When Pca2₁ Hf0.75Zr0.25O2 with 12.5% Ga on cation sites, compensated by vacancies on 3.12% of O sites (stress-free, one quasi-random Hf21Zr7Ga4O62 cell, uniform polarization reversal with oxygen crossing the cation planes, through Pbcm) is calculated with DFT-LDA (remark: the same calculation in r2SCAN+rVV10 missed its lab check; includes an atom's hop to another site; real films switch at far lower fields), the intrinsic coercive field from the path's steepest slope (forward) is 18.0 MV/cm and the intrinsic coercive field from the path's steepest slope (backward) is 14.2 MV/cm. We ran ωB97X-D3(BJ) on the activated complex in the gas-phase protolytic reaction between MoCl4 and H2O2 that yields Mo(OOH)Cl3 and HCl (triplet path) and found that its magnitude of the imaginary frequency is 776 cm-1, its total Hirshfeld charge on the first reactant's atoms is -0.12 e and its net spin population on the first reactant's atoms is 1.96. When CH2CH2NCH2* → C2H4* + CH2N* on Al-terminated Ni2Al3(10-11) is calculated with optB88-vdW//rev-vdW-DF2 (remark: the same calculation in rev-vdW-DF2 missed its lab check), the activation barrier from the adsorbed reactant is 0.89 eV. When a Ga atom (bonded to 4 O; 3.51 Å from the defect) at an O vacancy (charge 0; the missing O was bonded to 3 Ga; nearest metals Ga at 1.5 Å, Ga at 1.8 Å, Ga at 2.4 Å, Zn at 3.2 Å and Ga at 3.5 Å) in amorphous gallium-zinc oxide (5:1 Ga:Zn) is calculated with r2SCAN meta-GGA (remark: such values missed their lab check; a learned potential made the glass; the sign means little, as η is near 1), the quadrupole coupling C_Q of ⁷¹Ga is -21.1 MHz and the field-gradient asymmetry η is 0.98. We ran r2SCAN+rVV10 on rev-vdW-DF2 geometries on an ordered monolayer of the amine C10H6F17N (R-NH2 → RNH2*, R = 1H,1H,2H,2H-perfluorodecyl) on adsorbate-free Al(111) surface (2.9 molecules per nm², 1 per cell) (remark: not checked against measurements) and found that its work function of the uncoated surface is 4.13 eV. When a freestanding 0.67 nm thick membrane with (100) surface orientation, made of cubic TaC (tantalum carbide) (Fm-3m, cubic) (3 atomic layers, 300 K, current along [001]) is calculated with PBEsol on rescaled r2SCAN geometries (remark: not checked against measurements), the ballistic conductance per width is 7.74 G₀/nm, the ballistic conductance per cross-sectional area is 0.900 ×10¹⁵ S/m², the ratio to the bulk's ballistic conductance per area is 0.947 and the ratio to the bulk's conductivity (at the same constant relaxation time) is 0.748. When the reaction Zn* + 2 Cl* + 2 pyridine(g) → Zn vacancy + ZnCl2(py)2(g) (py = pyridine) at a top Zn atom (originally bonded to 4 Cl) on (100) face of ZnCl2 in the δ phase (1.82 nm² cell) is calculated with r2SCAN+rVV10 (remark: not checked against measurements), the overall reaction energy per atom removed is 0.39 eV. When the aqueous cleavage of the Si-B bond of SiF3-BH3⁻ (a cluster model of boron-doped silicon) by HF (3 further explicit waters, etchant at 1 mol/L, associative path) is calculated with LC-ωPBE-D3(BJ)/SMD//B3LYP-D4 (remark: this method missed its lab check), the Gibbs energy barrier at 25 °C (largest rise from the reactants or any minimum reached first) is 118.8 kJ/mol and the log10 of the Eyring rate per bond in s⁻¹ (25 °C, 1 mol/L of etchant) is -8.0. When a complex of Cu in an interstitial position and a La dopant on a Hf site (Cu_{i}–La_{Hf}) in monoclinic hafnium oxide (P21/c, monoclinic) (in its lowest form at each charge) is calculated with HSE06 hybrid DFT (remark: not checked against measurements), the change in formation energy at a hydrostatic volume change of -1.5% (charge +2, Fermi level at the valence band top) is 413 meV, the change in formation energy at a hydrostatic volume change of +1.5% (charge +2, Fermi level at the valence band top) is -454 meV, the change in formation energy at -2% biaxial strain in the (001) plane (charge +2, Fermi level at the valence band top) is 702 meV, the change in formation energy at +2% biaxial strain in the (001) plane (charge +2, Fermi level at the valence band top) is -790 meV, the change in formation energy at -1% strain under uniaxial stress along [100] (charge +2, Fermi level at the valence band top) is 144 meV and the change in formation energy at +1% strain under uniaxial stress along [100] (charge +2, Fermi level at the valence band top) is -162 meV. We ran DFT (PBEsol) on In-substituted Pbca HfO2 (antipolar orthorhombic), In/(all cations) = 6.25%, compensating O vacancy site fraction = 1.56% (clamped to the polar phase's (111) plane at +2% biaxial strain, in its own lowest orientation, one quasi-random Hf30In2O63 cell) (remark: not checked against measurements) and found that its shortest edge of the pseudocubic cell is 5.062 Å, its middle edge of the pseudocubic cell is 5.082 Å and its longest edge of the pseudocubic cell is 5.266 Å. We ran RPBE ΔSCF on r2SCAN+rVV10 geometries on a Br atom (bonded to 3 Ir of the surface) of reacted TiBr4 (split into Br3Ti (on Ir and O) and Br (on Ir)) on p(2×2)-O/Ir(111) (0.25 ML, fcc hollow) (coverage 0.98 per nm²) (remark: its lab check passed, but had no case like this; other products may be lower) and found that its core-level Br 3d5/2 binding energy (from the Fermi level, calibrated to one measured line) is 69.09 eV. When the gas-phase reaction CH2CCHCHCHCCH → CHCCHCCHCCH + H2 is calculated with RPBE//PBE0-D3(BJ) (remark: the same calculation in ωB97M-V missed its lab check on main-group barriers), the activation enthalpy at 298 K (one step) is 332.7 kJ/mol. We ran r2SCAN meta-GGA on MgZnO2 (Pmc21) with 6.25% of the Zn sites occupied by Mo (1.3×10²¹ cm⁻³) (ordered alloy, periodic array of neutral dopants, at the undoped r2SCAN lattice, lowest competing form, site symmetry 1) (remark: not checked against measurements) and found that its energy relative to the preferred form with site symmetry 1 is 0.04 eV, its mean nearest-neighbor distance of Mo is 2.063 Å, its shortest nearest-neighbor distance of Mo is 2.000 Å, its longest nearest-neighbor distance of Mo is 2.128 Å, its displacement of Mo from the lattice site is 0.38 Å and its magnetic moment per dopant is 3.01 μB. We ran rev-vdW-DF2 on CH3CH(CH3)OH on Ru(0001) in the presence of preadsorbed Cp (1.9 × 10¹⁴ cm⁻²) (1.59 nm² cell) and found that its shortest bond from adsorbate O to surface Ru is 2.36 Å, its longest C-C bond length within the adsorbate is 1.52 Å and its C-O bond length within the adsorbate is 1.46 Å. When the removal of one surface atom as MgCl2(g) on hydroxyl-terminated MgO(111) slab with 13.1 bridging OH per nm², modified by substituting Cl for 9.8 OH per nm² (0.92 nm² cell) is calculated with RPBE//r2SCAN+rVV10 (remark: not checked against measurements; a rebuilt layer, which a real surface needn't reach; an upper bound), the removal energy (at the easiest site found, with any ligands taken from the surface) is 1.95 eV. We ran transition-state theory with Eckart tunneling on PW6B95-D3(BJ)//ωB97X-D3(BJ) on the protonolysis reaction VCl4 + HN(CH3)2 → V(N(CH3)2)Cl3 + HCl in the gas phase (remark: the same calculation in ωB97M-V missed its lab check on rates) and found that its log10 of the rate constant in cm³ molecule⁻¹ s⁻¹ (100 °C, high-pressure limit) is -18.0, its log10 of the rate constant in cm³ molecule⁻¹ s⁻¹ (200 °C, high-pressure limit) is -17.2, its log10 of the rate constant in cm³ molecule⁻¹ s⁻¹ (300 °C, high-pressure limit) is -16.6 and its log10 of the rate constant in cm³ molecule⁻¹ s⁻¹ (400 °C, high-pressure limit) is -16.2.